Compound, Space group, Case, Method, Remark, Net spin moment of the cell [μB], Largest spin moment on one atom [μB]
rutile-type CaBr2, P4_2/mnm, "Va_Ca⁰ center, 24-atom simulation cell", DFT (PBEsol), "doubtful: the moment doesn't fit the electron count, so bands are partly filled on this k-mesh", 1.508, 0.126
Li7BiO6, R3, "F_O center (5-fold site), 1 out of 12", DFT (PBEsol), -, 0.985, 0.159
ilmenite LiNbO3, -, "Va_Nb⁰ center, 40-atom simulation cell", DFT-LDA, -, 5, 0.792
Li2O, R-3m, "N_O center, 25% N doping, +2% biaxial strain in the (111) plane", r2SCAN meta-GGA, -, 1, 0.552